Tl₂SnZn₂Te₄ (C2/m) by r2SCAN meta-GGA (remark: without LO-TO splitting) -> top zone-centre optical mode 179 1/cm
ScCdNi₄ (F-43m), +2% uniaxial strain along [001] by r2SCAN meta-GGA -> calculated bandgap energy 0.0 eV
V₄CN₃ (P2/m) by r²SCAN+SOC -> N(E) within ~0.2 eV of E_F 0.518 states/eV per atom
BaRuGa₃ (I4mm) by LAK -> calculated bandgap energy 0.0 eV
CoPdPt₂N (P4/mmm) by MACE-MPA-0 (machine-learned potential) -> V/N 13 Å³ per atom
Cu3Au-type MnPt₃, -0.8% biaxial strain in the (110) plane by PBEsol+SOC -> N(E) within ~0.2 eV of E_F 0.856 states/eV per atom, highest spin moment of any atom 3.680 Bohr magnetons, largest absolute orbital contribution to an atom's magnetic moment 0.020 Bohr magnetons; vs measured: unstrained MnPt3 (Cu3Au type, Pm-3m): ordered moment = 3.64 μB (for Mn, ordered state)
Y₂S₃ (Fddd), on the lattice of Sc2S3 by HSE06 hybrid DFT -> calculated E_g^dir 1.831 eV; vs measured: unstrained Y2S3 (monoclinic, P21/m): band gap = 2.58 eV
ZrRh₃B (Pm-3m) by r2SCAN meta-GGA (remark: without LO-TO splitting) -> top zone-centre optical mode 553 1/cm
Ca2MgN2 (C2/m), +1% biaxial strain in the (001) plane, other dimensions held by r²SCANh -> calculated E_g^dir 1.237 eV
AuAsO₄ (C2/c) by DFT-LDA -> ΔE_f -0.9 eV/atom
ZrTa₂Pd₃Zn₆ (Imm2) by PET-MAD-S 1.6 (machine-learned potential) -> bulk modulus K 145 GPa
AlB₂N₃ (Imm2) by PBEsol on HSE06 bands + SOC -> mean mobility of electrons over crystal directions at 300 K 711.8 cm²/Vs, orientation-averaged mobility of holes at 300 K 169.4 cm²/Vs